DFT results

HSE06-D3(BJ)//r2SCAN+rVV10 with a CCSD(T) cluster correction gives the etch step (*N)2(*NH)Ti(NH2) + HF(g) + H2O(g) → (*N)2(*NH)TiF + H2O(g) + NH3(g) (HF replacing NH2, with H2O as the proton's relay; Ti in place of the reacting Si atom) on β-Si3N4(0001) with a mixed termination of 6.0 NH2 nm⁻² and 6.0 NH nm⁻² (1.50 nm² cell) (remark: not checked against measurements) a total binding energy of the two coadsorbed reactants relative to the free molecules and surface (negative if bound) of -1.15 eV, a reaction energy ΔE_r (free reactants → free products) of -1.20 eV, a reaction energy before product desorption (relative to isolated reactants) of -1.94 eV and an energy to remove the two co-adsorbed product molecules to the gas phase of 0.75 eV. ωB97X-D3(BJ) gives gaseous InMe2(OPh)⁺ (doublet, cation of: dimethyl(phenoxo)indium) a zero-point vibrational energy (ZPVE) of 4.529 eV. r2SCAN+rVV10 gives AlMe2Cl adsorbed on dried amorphous SiO2, with strained, exposed Si and 1.4 free OH per nm² (coverage 0.69 per nm², intact) (remark: one small patch, and a learned potential made the glass; the surface is metastable, as it has a lower form; at best metastable, as a reacted form is lower in r2SCAN+rVV10) a deformation energy of the surface of 1.85 eV, an adsorbate deformation energy of 0.76 eV, an adsorbate-slab interaction energy, excluding deformation energies of -4.40 eV and a nonlocal dispersion component of E_ads of -0.28 eV. DFT-r2SCAN gives aluminum atom replacing nickel at the Σ3 [1-10](112) symmetric tilt grain boundary in NiAl of CsCl type (one antisite atom per 0.80 nm²) (remark: not checked against measurements) a segregation energy at the most stable site, relative to a substitutional site in bulk NiAl (negative = favorable segregation) of -0.50 eV. transition-state theory on rev-vdW-DF2//r2SCAN+rVV10 (no better than guessing on published processes) gives the initial uptake of tetrakis(dimethylamido)titanium after the inhibitor acetic acid (100 Pa; a full layer wherever it stays) on bare Ru(0001) versus amorphous Si3N4 with 4.3 NH2 and 4.3 NH per nm² (precursor at 10 Pa) (remark: this method missed its lab check on sticking probabilities; first steps on ideal surfaces, not a film's selectivity; one patch of a glass that a learned potential made; the slab has a lower form; this approach missed its lab check on selectivity; uptake on Ru(0001) is rough) an orders of magnitude by which uptake on Ru(0001) is faster than on Si3N4 at 150 °C of -34.9, an orders of magnitude by which uptake on Ru(0001) is faster than on Si3N4 at 250 °C of -28.8 and an orders of magnitude by which uptake on Ru(0001) is faster than on Si3N4 at 350 °C of -24.6. DFT-r2SCAN predicts that substitutional hydrogen on an oxygen site, H_O, in amorphous indium gallium zinc oxide (In:Ga:Zn = 2:1:2) (charge -1, with H bonded to Zn at 1.69 Å, In at 1.82 Å, and 2.58 Å from the nearest O) (remark: a learned potential made the glass; this method's wavenumbers just missed their lab check) has a maximum harmonic vibrational wavenumber of H of 1610 cm^-1 and a Bader charge on H of -0.41 e. HSE06 on r2SCAN geometries gives a Zn atom (bonded to 4 O; 3.29 Å from the defect) at an O vacancy holding two H (charge +2; as one H on metal and a hydroxyl; the missing O was bonded to 1 Ga and 2 Zn; nearest metals Ga at 2.1 Å, Zn at 2.2 Å, Zn at 2.5 Å, Zn at 3.3 Å and Ga at 3.9 Å) in amorphous InGaZnO4 of low density (5.53 g/cm³) (remark: such values missed their lab check; a learned potential made the glass) a ⁶⁷Zn quadrupolar coupling constant C_Q of 29.6 MHz. DFT-HSE06 predicts that H_{i}-H_{i} in rhombohedral AlLaO3 (in its lowest form at each charge) (remark: rough, as the host's stress is far from linear; not checked against measurements) has a P_min (q = +2, E_F at VBM), lowest principal value of the elastic dipole tensor P_ij (P > 0 for expansion) of 3.8 eV, a median eigenvalue of P_ij for q = +2 and E_F = E_v (positive = lattice expansion) of 6.9 eV and a highest elastic dipole principal value for the defect with charge +2, Fermi level at the top of the valence band (expansion positive) of 19.8 eV. ωB97X-D3(BJ) predicts that gaseous Y(tBu)Cl2⁺ (doublet, cation of: (tert-butyl)dichloroyttrium) has a distance between the central Y atom and a coordinating C atom of 2.497 Å, a distance between the central Y atom and a coordinating Cl atom of 2.385 Å, a minimum C-Y-Cl angle of 108 deg, a ∠(C–Y–Cl)_max of 120 deg and an angle subtended at Y by two Cl atoms of 124 deg. r2SCAN-D4//ωB97X-D3(BJ) gives the gas-phase dissociative electron attachment e⁻ + SiH(CF3) → Si(CF3)⁻ + H (remark: not checked against measurements) a reaction threshold energy from thermochemistry at 0 K of 1.07 eV. r2SCAN+rVV10 gives GaCl3 adsorbed on TiN(111), with a full layer of NH in the places of the next N (coverage 1.08 per nm², intact) (remark: an idealized termination) a min. d(Ga–N), adsorbate Ga to surface N of 1.95 Å, a min. d(H···Cl), H-bond with surface N-H as the donor of 2.31 Å and a largest Δd(Ga-Cl) on adsorption of 0.112 Å. r2SCAN+rVV10//rev-vdW-DF2 in VASP predicts that CsCl-type RuSi has a ΔE_f of -0.66 eV/atom. Experimentally, RuSi (phase not stated) has a formation enthalpy of -15.9 kcal/mol (298 K). transition-state theory on ωB97M(2)//PBE0-D3(BJ) predicts that the gas-phase reaction S(OEt)2 → SH(OEt) + MeCHO (remark: not checked against measurements) has a log10 of the high-pressure-limit unimolecular rate constant k∞ in s⁻¹ at 200 °C of -11.5, a log10 of the high-pressure-limit unimolecular rate constant k∞ in s⁻¹ at 300 °C of -7.2 and a log10 of the high-pressure-limit unimolecular rate constant k∞ in s⁻¹ at 400 °C of -4.1. harmonic transition-state theory on RPBE//rev-vdW-DF2 gives the reaction SiH3* → SiH2* + H* on Si-terminated ZrSi2(021) (axes c < a < b) a log10 of the forward rate constant in s⁻¹ at 200 °C of 7.5, a log10 of the forward rate constant in s⁻¹ at 300 °C of 8.4, a log10 of the forward rate constant in s⁻¹ at 400 °C of 9.0 and a base-10 logarithm of the per-site reverse rate constant in s⁻¹ at 300 °C and unit coverages of 6.7. PBE0-D3(BJ) gives the gas-phase reaction InCl2I → InCl2 + I a d_reactant(In-I), leaving ligand of 2.619 Å, a Σ(Wiberg-Mayer bond orders) to the leaving ligand of 1.09, a relaxed bond stiffness (inverse compliance) of the bond being cleaved of 167 N/m, a q_Bader(leaving ligand) in the reactant of -0.35 e and a D_e to unrelaxed fragments of 284 kJ/mol. binary-encounter-Bethe (BEB) theory on Hartree-Fock orbitals with an ωB97M-V threshold gives gaseous SbClBr2 (name: dibromochloroantimony) (remark: not checked against measurements) a maximum total electron-impact ionization cross section of 14.8 Å² and an electron energy at the ionization cross section maximum of 62 eV.